{"formula": "TaAl", "sg": "P4/mmm, no. 123", "case": "-1% uniaxial strain along [001]", "xc": "PET-OMat-S (machine-learned potential)", "lowest Γ-point phonon frequency excluding acoustic modes (imaginary reported as negative) [cm-1]": 221.1}
{"formula": "VPt2Si3", "sg": "Pmc21", "xc": "PET-OMat-S (machine-learned potential)", "lowest Γ-point phonon frequency excluding acoustic modes (imaginary reported as negative) [cm-1]": 54.71}
{"formula": "TaNbC2", "sg": "R-3m, no. 166", "case": "at 6 GPa", "xc": "PBE", "lowest Γ-point phonon frequency excluding acoustic modes (imaginary reported as negative) [cm-1]": 107.6}
{"formula": "MgSnN2", "sg": "P3m1", "xc": "PET-OMat-S+D3(BJ) (machine-learned potential)", "lowest Γ-point phonon frequency excluding acoustic modes (imaginary reported as negative) [cm-1]": 127.2}
{"formula": "Al2CoCu", "sg": "P4/mmm, no. 123", "case": "+0.8% uniaxial strain along [110]", "xc": "MACE-MPA-0 (machine-learned potential)", "lowest Γ-point phonon frequency excluding acoustic modes (imaginary reported as negative) [cm-1]": 129.0}
{"formula": "nickel bromide (NiBr2)", "sg": "R-3m, no. 166", "xc": "CHGNet 0.3.0+D3(BJ) (machine-learned potential)", "lowest Γ-point phonon frequency excluding acoustic modes (imaginary reported as negative) [cm-1]": 58.51}
{"formula": "titanium orthosilicate (TiSiO4)", "sg": "Cmmm, no. 65", "xc": "rigid-ion Morse (force field)", "lowest Γ-point phonon frequency excluding acoustic modes (imaginary reported as negative) [cm-1]": 38.61}
{"formula": "In3BP4", "sg": "P-43m, no. 215", "xc": "GFN1-xTB (tight binding)", "lowest Γ-point phonon frequency excluding acoustic modes (imaginary reported as negative) [cm-1]": 57.75}
{"formula": "MgZnSn4O10", "sg": "Amm2", "xc": "rigid-ion Morse (force field)", "lowest Γ-point phonon frequency excluding acoustic modes (imaginary reported as negative) [cm-1]": 60.49}
{"formula": "YZnNi4", "sg": "Cmmm, no. 65", "xc": "PBE", "lowest Γ-point phonon frequency excluding acoustic modes (imaginary reported as negative) [cm-1]": 107.0}
{"formula": "WMo", "sg": "Cmmm, no. 65", "xc": "EAM (force field)", "lowest Γ-point phonon frequency excluding acoustic modes (imaginary reported as negative) [cm-1]": 150.4}
{"formula": "phosphorus trichloride (PCl3)", "sg": "P6_3, no. 173", "xc": "rev-vdW-DF2", "lowest Γ-point phonon frequency excluding acoustic modes (imaginary reported as negative) [cm-1]": 51.84}
{"formula": "zinc blende ZnS", "sg": "F-43m, no. 216", "case": "+4.5% shear strain between [110] and [001]", "xc": "PBE", "lowest Γ-point phonon frequency excluding acoustic modes (imaginary reported as negative) [cm-1]": 257.9}
{"formula": "CaAu2ZrS4", "sg": "Pc, no. 7", "xc": "SevenNet-l3i5 (machine-learned potential)", "lowest Γ-point phonon frequency excluding acoustic modes (imaginary reported as negative) [cm-1]": 31.94}
{"formula": "Al3PAs2", "sg": "Imm2, no. 44", "xc": "PET-OMAD-S (machine-learned potential)", "lowest Γ-point phonon frequency excluding acoustic modes (imaginary reported as negative) [cm-1]": 86.98}
{"formula": "K4HgP2", "sg": "R-3m", "xc": "PBE", "lowest Γ-point phonon frequency excluding acoustic modes (imaginary reported as negative) [cm-1]": 49.63}
{"formula": "Ag2AlGaS4", "sg": "I-4", "xc": "PBE", "lowest Γ-point phonon frequency excluding acoustic modes (imaginary reported as negative) [cm-1]": 36.17}
{"formula": "3R-MoS2", "sg": "R3m", "case": "+0.75% shear strain between [0001] and [11-20]", "xc": "LDA", "lowest Γ-point phonon frequency excluding acoustic modes (imaginary reported as negative) [cm-1]": 291.9}
{"formula": "CsTiOSe", "sg": "Pmm2, no. 25", "xc": "MACE-MPA-0 (machine-learned potential)", "lowest Γ-point phonon frequency excluding acoustic modes (imaginary reported as negative) [cm-1]": 47.98}
{"formula": "FeCo3Ni3Ge", "sg": "P4mm, no. 99", "xc": "PET-OMat-S (machine-learned potential)", "lowest Γ-point phonon frequency excluding acoustic modes (imaginary reported as negative) [cm-1]": 140.2}
{"formula": "cubic strontium zirconate", "xc": "PBE", "lowest Γ-point phonon frequency excluding acoustic modes (imaginary reported as negative) [cm-1]": -66.74}
{"formula": "lead selenide (PbSe)", "case": "nanosheet, -1% uniaxial strain in its plane, at right angles to a shortest lattice vector", "xc": "PET-OMat-S (machine-learned potential)", "lowest Γ-point phonon frequency excluding acoustic modes (imaginary reported as negative) [cm-1]": 28.73}
{"formula": "TaNb7C8", "sg": "Fmm2, no. 42", "xc": "MACE-MPA-0 (machine-learned potential)", "lowest Γ-point phonon frequency excluding acoustic modes (imaginary reported as negative) [cm-1]": 92.05}
{"formula": "GeSn2ZnO4", "sg": "P4/nmm", "xc": "rVV10", "lowest Γ-point phonon frequency excluding acoustic modes (imaginary reported as negative) [cm-1]": -110.2}
{"formula": "Ge4SSe2Te", "sg": "Pm, no. 6", "xc": "rVV10", "lowest Γ-point phonon frequency excluding acoustic modes (imaginary reported as negative) [cm-1]": 22.48}
{"formula": "AgNiF4", "sg": "Cmmm, no. 65", "xc": "SevenNet-0 (machine-learned potential)", "lowest Γ-point phonon frequency excluding acoustic modes (imaginary reported as negative) [cm-1]": 51.45}
{"formula": "zirconia (ZrO2)", "sg": "P4_2/nmc, no. 137", "case": "-2.4% biaxial strain in the (001) plane", "xc": "PBE", "lowest Γ-point phonon frequency excluding acoustic modes (imaginary reported as negative) [cm-1]": 115.0}
{"formula": "PdFe", "sg": "P-6m2, no. 187", "xc": "EAM (force field)", "lowest Γ-point phonon frequency excluding acoustic modes (imaginary reported as negative) [cm-1]": 103.9}
{"formula": "As2Sb2SeTe5", "sg": "R3m, no. 160", "xc": "SevenNet-0+D3(BJ) (machine-learned potential)", "lowest Γ-point phonon frequency excluding acoustic modes (imaginary reported as negative) [cm-1]": 14.47}
{"formula": "Ni3Au2Cd3", "sg": "Pmmm, no. 47", "xc": "PBE", "lowest Γ-point phonon frequency excluding acoustic modes (imaginary reported as negative) [cm-1]": 56.28}
{"formula": "Ba2La2CuO6", "sg": "I4/mmm, no. 139", "xc": "PET-OMat-S (machine-learned potential)", "lowest Γ-point phonon frequency excluding acoustic modes (imaginary reported as negative) [cm-1]": -45.51}
{"formula": "Ag2NiGeTe4", "sg": "I-42m", "xc": "PET-OMat-S (machine-learned potential)", "lowest Γ-point phonon frequency excluding acoustic modes (imaginary reported as negative) [cm-1]": -63.28}